First-principles data

Task: estimate the r2SCAN meta-GGA result for Sr2Ag2Sn (C2/c).
Answer: principal EFG component V_zz at the Sr site 2.41 ×10²¹ V/m², Sr quadrupolar asymmetry parameter η_Q 0.53, magnitude of e²qQ/h at the Sr site 17.7 MHz, highest NQR transition frequency for Sr 2.89 MHz, principal EFG component V_zz at the Ag site 16.8 ×10²¹ V/m² and Ag quadrupolar asymmetry parameter η_Q 0.15